{"formula": "CoO2H", "sg": "#19", "xc": "r²SCAN+rVV10", "calculated density [g/cc]": 5.67, "signed distance to the hull of all other phases (positive above) [meV atom⁻¹]": -21, "E_coh per atom [eV per atom]": 4.54, "experiment": "CoO2H (NaHF2 type, R-3m): density = 4.92 g/cm³ (X-ray density, X-ray powder diffraction)"}